Simulation summary

| Crystal | Space group | Method | Volume [Å³/atom] |
|---|---|---|---|
| Y2Co2Ge3 | Cmcm | DFT-r2SCAN | 18 |